DFT results

With r²SCAN, we obtain for a neutral Mn vacancy (V_Mn) in cubic MnNi2In [Fm-3m, No. 225] (32-atom cell, μi = μi(pure element)) (remark: doubtful: it includes the strain energy of another functional's geometry) an E_f of 1.97 eV.
With r²SCAN, we obtain for the (100) face of monoclinic RuNiGe2 [P2_1, No. 4] (d_slab = 14.3 Å) a D(E) averaged from about 0.2 eV below to about 0.2 eV above EF of 0.424 states/eV per atom.